Crystal	Space group	System	Theory	Remark	Result
wurtzite AlN	P63mc	O on N's site next to O on N's site, charge -1, spin 1/2, about C1 symmetry, nucleus: Al with 4 N at 1.87 to 1.90 Å, 3.2 Å from the atom with the most spin	r²SCAN on HSE06 geometries	this charge is never the stable one	quadrupole coupling eQVzz/h of ²⁷Al 2.10 MHz; net spin on the atom (in its Voronoi cell) 0.010 electrons
SiO2(101) (α-cristobalite, 4.9 single silanols/nm²)	-	band of the C-C stretch of CH2 bonded to C and N (2 modes per cell) at the reacting site after the step O-H* + SiMe3(NC4H8) → O-SiMe2(NC4H8)* + CH4, 1.6 nm² surface cell	r²SCAN+rVV10	such values missed their lab check in r2SCAN+rVV10; the product may have lower forms	harmonic wavenumber (intensity-weighted mean) 974 cm-1
single W adatom on the Mo(110) surface whose outermost layer is one-quarter Ir	-	-	r²SCAN+rVV10	the added element's arrangement is assumed	distance to the nearest Ir atom (at its lowest site) 2.41 Å; height above the clean surface's outermost atom (at its lowest site) 1.53 Å; Bader charge (at its lowest site) 0.07 e; magnitude of its Hirshfeld spin moment (at its lowest site) 0.00 μB
TS3 of aqueous Si-N bond cleavage in Si(NH2)3-NH2 (a silicon nitride cluster model) by F⁻	-	2 further explicit waters, etchant at 1 mol/L, associative path; at this point: Si-N breaks	ωB97M-V/SMD//B3LYP-D4	-	Si-N Wiberg bond order (bond to the leaving group) 0.13; intrinsic atomic orbital charge on the central Si 1.81 e; intrinsic atomic orbital charge on the leaving N -0.85 e
Ga7AlAs8	F-43m	Sn on As's site, an ordered alloy, on the 16e site with 4 Ga neighbours at a mean 2.46 Å, with the pure elements as reservoirs	r²SCAN with HSE06 band edges	not checked against measurements	formation energy with Fermi level in mid gap 1.74 eV; most stable charge with Fermi level in mid gap -1 e
2H-MoS2	P6_3/mmc	F_S	DFT-HSE06	this method missed its lab check	transition level below conduction band (+1/0) 0.85 eV
zinc-blende SiGe	-	vanadium interstitial, an ordered alloy, charge 0, spin 1/2, about C3v symmetry, nucleus: Ge with 4 Si at 2.40 to 2.48 Å and 1 V at 2.78 Å, 2.78 Å from the atom with the most spin, mean of 3 alike	DFT-HSE06	the ground state is unsure; the isotropic part lacks core polarization	principal ⁷³Ge hyperfine value (smallest in size) 1.12 MHz; principal ⁷³Ge hyperfine value (middle in size) 1.81 MHz; principal ⁷³Ge hyperfine value (largest in size) -6.84 MHz
the reaction O3* → O2* + O* on Rh(211) precovered with 2.8 CH2CHCH2 per nm²	-	1.07 nm² cell	harmonic transition-state theory on optB88-vdW//rev-vdW-DF2	the same calculation in rev-vdW-DF2 missed its lab check on clean surfaces' barriers; an adsorbed state may be short-lived; it may split as it lands; the layer rearranges into a higher form than its reference, and a lower one may exist; no saddle, as the path falls straight to the products	log10 of the forward rate constant in s⁻¹ (200 °C) 13.0; log10 of the forward rate constant in s⁻¹ (300 °C) 13.1; log10 of the forward rate constant in s⁻¹ (400 °C) 13.1
Si2CN4	Aea2	Ni_i, Δμ_i = 0 for all elements, relative to the elemental phases	r²SCAN with HSE06 band edges	a lower state may be missing; not checked against measurements	formation energy with Fermi level in mid gap 2.37 eV; most stable charge with Fermi level in mid gap 0.00 e
the reaction PH3* → PH2* + H* on Al/Ru-terminated RuAl(110)	-	-	harmonic transition-state theory on RPBE//rev-vdW-DF2	the saddle is mainly another motion than the bond's breaking	log10 of the forward rate constant in s⁻¹ (200 °C) 10.7; log10 of the forward rate constant in s⁻¹ (300 °C) 10.9; log10 of the forward rate constant in s⁻¹ (400 °C) 11.0; log10 of the backward rate constant in s⁻¹ (300 °C, per site at unit coverages) 3.8; log10 of the reaction probability per collision from the gas (300 °C) 0.0
bare α-Al2O3(0001)	-	surface O atom (bonded to 2 Al, and to Si of the adsorbate; 0.3 Å above the adsorbate-free surface's top heavy atom) beside intact adsorbed SiH3Cl, coverage 0.73 per nm²	r²SCAN ΔSCF on r²SCAN+rVV10 geometries	its lab check passed, but had no case like this; partly dissociated, with a bond stretched by over 18%; at best metastable, as a reacted form is lower; a bond of the surface opens	core-level O 1s binding energy (from the vacuum level of the adsorbate-free surface, calibrated to one measured line) 537.38 eV; core-level O 1s binding-energy shift (relative to the substrate's own line) 2.04 eV; initial-state part of the O 1s shift (relative to the substrate's own line) 1.87 eV; final-state (screening) part of the O 1s shift (relative to the substrate's own line) 0.17 eV
bare (100)-oriented copper surface	-	Al atom (in C2H6Al; bonded to 2 C, and to 4 Cu of the surface) of the adsorbed product of the step AlMe3 → AlMe2* + Me*, adsorbed at a surface density of 0.99 × 10¹⁴ per cm²	r²SCAN+rVV10	the product may have lower forms	shortest bond length Al-C 1.96 Å; longest bond length Al-C 2.03 Å; shortest bond length Al-Cu (to the surface) 2.51 Å; longest bond length Al-Cu (to the surface) 2.60 Å; height above the adsorbate-free surface's top heavy atom 1.9 Å